Task: estimate the HSE06-D3(BJ)//r2SCAN+rVV10 result for the reaction O-H* + Hf(NMe2)4 → O-Hf(NMe2)3* + HNMe2 (Hf(NMe2)4 = tetrakis(dimethylamido)hafnium) at a full inhibitor layer of butylphosphonic acid (bound by BuPO3H2 + OH* → PC4H10O3* + H2O; 1.4 per nm²) on amorphous WO₃, OH coverage 4.1 nm⁻² (native WOx model) (A = 1.46 nm² per cell) (remark: not checked against measurements; its electronic state is in doubt; may be too low, as electrons probably enter the slab's coarsely sampled conduction band; one patch of a glass that a learned potential made).
Answer: energy change of reaction from isolated reactants to adsorbed products -1.85 eV and ΔE_r for non-interacting reactants going to non-interacting products -1.30 eV

Task: estimate the r2SCAN+rVV10 result for the reaction Mo(PhEt)2 → Mo(PhEt)* + PhEt (Mo(PhEt)2 = bis(ethylbenzene)molybdenum) on H/4H-SiC(0001) (one H on every first-layer Si) (A = 0.98 nm² per cell) (remark: not checked against measurements; a structure isn't fully relaxed; on the hexagonally stacked one of this polytype's two terraces; the gaseous product is hardly bound there).
Answer: energy change of reaction from isolated reactants to adsorbed products 1.10 eV

Q: What does rev-vdW-DF2//r2SCAN+rVV10 give for the reaction HfCl4 → HfCl3* + Cl* at a full inhibitor layer of phenylphosphonic acid (bound by PhPO3H2 → PC6H6O3* + ½ H2; 4.7 per nm²), less one molecule per cell, on bare Cu(111) (1.48 nm² cell) (remark: not checked against measurements; the inhibitors move aside, over an unknown barrier)?
A: The energy change of reaction from isolated reactants to adsorbed products is -1.63 eV.

Task: estimate the rev-vdW-DF2//r2SCAN+rVV10 result for the reaction O-[C3H9Si]* + Mn(iPr-amd)2 → O-Mn(iPr-amd)* + [C3H9Si]iPr-amd (Mn(iPr-amd)2 = bis(N,N'-diisopropylacetamidinato)manganese) at a full inhibitor layer of (dimethylamino)trimethylsilane (bound by SiMe3(NMe2) + H* → SiC3H9* + C2H7N; 2.8 per nm²), less one molecule per cell, on a-SiO₂ with an OH site density of 4.1 sites/nm² (A = 1.45 nm² per cell) (remark: not checked against measurements; one patch of a glass that a learned potential made; the slab has a lower form).
Answer: energy change of reaction from isolated reactants to adsorbed products 0.69 eV and ΔE_r for non-interacting reactants going to non-interacting products 0.71 eV